DFT results

## Ga2AlNP2 (I-4m2)
SOGGA results
calculated E_g: 0.56 eV

## VIn31 (I4/mmm)
r2SCAN+rVV10 results
near-Fermi-level density of states (DOS, window half-width ≈ 0.4 eV): 0.444 states/eV per atom
spin polarisation near the Fermi level: 7.20 %
maximum spin magnetic moment on a single atom: 3.118 μ_B

## Ni3Au2Zn3 (P-4m2), Li substituting for Au (next to 4 Ni and 8 Zn), 12.5% Li
DFT-PBEsol results
remark: doubtful: the k-mesh, or the interpolation on it, may be too coarse
near-Fermi-level density of states (DOS, window half-width ≈ 0.4 eV): 0.572 states/eV per atom

## Mg3Zn4S2Se5 (R3m), neutral vacancy on the magnesium sublattice (next to 1 S and 3 Se), 42-atom cell, from the pure elements
DFT-r2SCAN results
defect formation enthalpy ΔH_f: 5.51 eV

## Fe2CoAl4 (I4/mmm), tin replacing aluminum, 1 in 16
DFT-r2SCAN results
remark: doubtful: the average over energy may be far from the value at the Fermi level itself, and can even change the other way
near-Fermi-level density of states (DOS, window half-width ≈ 0.4 eV): 0.564 states/eV per atom

## SrAg2Al2 (I4/mmm)
MACE-MPA-0 (machine-learned potential) results
formation enthalpy: -0.25 eV/atom

## Y2Ni4CuP3 (P-4m2), neutral vacancy on the phosphorus sublattice (5-fold site), 40-atom cell
DFT-r2SCAN results
average outward movement of the atoms coordinating the defect site: -0.383 angstrom
greatest distance moved by any host atom: 1.671 angstrom

## VFeGa (I4mm), (110) surface, 14.1 Å film
DFT-HSE06 results
vacuum work function: 4.61 eV

## ordered In0.75Al0.25P0.875Sb0.125 (R3m), neutral vacancy on the indium sublattice (site 6 of 6), 48-atom cell
r2SCAN+D3(BJ)-ATM results
remark: doubtful: the moment doesn't fit the electron count, so bands are partly filled on this k-mesh
net magnetic moment of the simulation cell (spin only): 1.75 μ_B
maximum spin magnetic moment on a single atom: 0.476 μ_B

## Nb2Sn3S6Se4 (Cm), two-dimensional structure, 2 layers
HISS results
calculated E_g: 0.52 eV

## Nb2WTiO8 (1 0 0) surface (Cmmm), 6.8 Å film
r2SCAN+D3(BJ)-ATM results
calculated E_g: 0.00 eV

## Tl5In3C6 (Pm)
OFR2 results
near-Fermi-level density of states (DOS, window half-width ≈ 0.4 eV): 0.186 states/eV per atom

## AgAs2 (1 0 0) surface (P2_1/c), 11.7 Å film
DFT (LDA) results
ionization potential: 4.50 eV

## ordered IrSbSe0.5S0.5 (P2_1)
DFT-r2SCAN results
formation enthalpy: -0.57 eV/atom

## NiSiP2 (P3m1)
PET-OMat-S (machine-learned potential) results
formation enthalpy: -0.26 eV/atom

## L10 NiFe (P4/mmm), Sn substituting for Ni, 6.25% Sn
DFT-r2SCAN results
near-Fermi-level density of states (DOS, window half-width ≈ 0.4 eV): 0.607 states/eV per atom
spin polarisation near the Fermi level: -51.40 %
net magnetic moment of the simulation cell (spin only): 54.44 μ_B
maximum spin magnetic moment on a single atom: 2.899 μ_B